With HSE06, we obtain for rhombohedral MgGa2Se4 (space group R3m, rhombohedral) a formation energy of -0.78 eV per atom. With PET-OMat-S (machine-learned potential), we obtain for rhombohedral Sc4AgZn2In (space group R-3m, rhombohedral) a formation energy of -0.36 eV per atom. Calculations on tetragonal Ga4BP5 (space group I-4m2, tetragonal) with r2SCAN yield a formation energy of -0.37 eV per atom. Calculations on rhombohedral Mg4Au3Ga (space group R-3m, rhombohedral) with r2SCAN+rVV10 (remark: doubtful: it includes the strain energy of another functional's geometry) yield a formation energy of -0.49 eV per atom. With HSE06, we obtain for cubic TlCaF3 (space group Pm-3m, cubic) (remark: doubtful: two programs disagree under PBEsol) a formation energy of -3.13 eV per atom. Calculations on tetragonal Fe2Ru9Zn (space group P4/mmm, tetragonal) with PBEsol yield a formation energy of 0.17 eV per atom. Calculations on monoclinic ScInO3 (space group P2/m, monoclinic) with PBEsol yield a formation energy of -2.30 eV per atom. Calculations on monoclinic HfTiSSe3 (space group Pm, monoclinic) with TM (remark: doubtful: it includes the strain energy of another functional's geometry) yield a formation energy of -1.33 eV per atom. With LDA, we obtain for trigonal TaRe3S5Te3 (space group P3m1, trigonal) (remark: doubtful: it includes the strain energy of another functional's geometry) a formation energy of -0.42 eV per atom. Calculations on Li3TaNb2Co3Al3 (space group P1) with SevenNet-0 (machine-learned potential) yield a formation energy of -0.17 eV per atom. Calculations on orthorhombic FeHf2Si2 (space group Immm, orthorhombic) with r2SCAN yield a formation energy of -0.70 eV per atom. Calculations on trigonal Hf3TiSe7Te (space group P3m1, trigonal) with r2SCAN (remark: doubtful: it includes the strain energy of another functional's geometry) yield a formation energy of -1.44 eV per atom. With r2SCAN+rVV10, we obtain for orthorhombic VRuIrSi3 (space group Pmm2, orthorhombic) a formation energy of -0.45 eV per atom. Calculations on triclinic C14H12Ag2F6N4S4 (space group P-1, triclinic) with optPBE-vdW (remark: doubtful: it includes the strain energy of another functional's geometry) yield a formation energy of -0.35 eV per atom. Calculations on hexagonal TiMoN2 (space group P63/mmc, hexagonal) with WC (remark: doubtful: it includes the strain energy of another functional's geometry) yield a formation energy of -1.20 eV per atom. Calculations on trigonal Mg3Pd4Sn2 (space group P-3m1, trigonal) with vdW-DF-cx (remark: doubtful: it includes the strain energy of another functional's geometry) yield a formation energy of -0.61 eV per atom. With vdW-DF2, we obtain for cubic NaSr4Ta3O12 (space group Im-3m, cubic) (remark: doubtful: it includes the strain energy of another functional's geometry) a formation energy of -3.23 eV per atom. With PET-OMAD-S (machine-learned potential), we obtain for orthorhombic Ti3WCN2 (space group Imm2, orthorhombic) a formation energy of -1.25 eV per atom. Calculations on monoclinic TaIr5 (space group C2/m, monoclinic) with PET-OMat-S (machine-learned potential) yield a formation energy of -0.36 eV per atom. With MACE-MPA-0 (machine-learned potential), we obtain for MnFe8Pt2Pd (space group Amm2) (remark: not the ground state) a formation energy of -0.03 eV per atom. With PET-OMat-S (machine-learned potential), we obtain for tetragonal Cs2VCl5Br (space group I4mm, tetragonal) a formation energy of -1.73 eV per atom. With PBEsol, we obtain for hexagonal La3Co2NiSn3 (space group P-62m, hexagonal) a formation energy of -0.54 eV per atom. Calculations on monoclinic IrCoNi2Al4 (space group Cm, monoclinic) with r2SCAN yield a formation energy of -0.75 eV per atom. With LDA, we obtain for orthorhombic Bi2S2Se (space group Pnnm, orthorhombic) (remark: doubtful: it includes the strain energy of another functional's geometry) a formation energy of -0.35 eV per atom.